[DD-r²SCAN] zinc-blende SiGe (F-43m), C on Si's site next to interstitial H, an ordered alloy, net spin 1 μB at charge 0 and 0 μB at charge -1, in a metastable form at charge -1 (remark: the same atoms are lower as another defect; such values missed their lab check): vertical emission energy for recombination of a conduction band electron with the defect in charge state 0 = 0.07 eV, vertical photoionisation energy for electron release from charge state -1 = 0.42 eV, vertical emission energy for radiative hole capture at charge state -1 = 0.67 eV, vertical photoionization energy for hole emission from charge state 0 = 1.02 eV
[HISS] HfZrO4 (Pc), Sc on Hf's site next to interstitial H, net spin 1 μB at charge +1 and 0 μB at charge 0, in a metastable form at charge +1 (remark: such values missed their lab check): vertical emission energy for recombination of a conduction band electron with the defect in charge state +1 = 4.03 eV
[DD-r²SCAN] rutile (titanium(IV) oxide), Cu_Ti, overall spin moment 1 μB when the defect charge is -2, 0 μB when it is -3 (remark: a lower electronic state was found; depends on the cell's size; the host also self-traps holes; such values missed their lab check): vertical emission energy for radiative hole capture at charge state -3 = 2.19 eV
[HISS] o-hafnium(IV) oxide (Pca2_1, no. 29), Mg_Hf, total magnetic moment 1 μB for q = +1 and 0 μB for q = 0, metastable configuration at q = 0 (remark: the same atoms are lower as another defect; such values missed their lab check): vertical emission energy for recombination of a conduction band electron with the defect in charge state +1 = 3.92 eV, vertical photoionization energy for hole emission from charge state +1 = 3.05 eV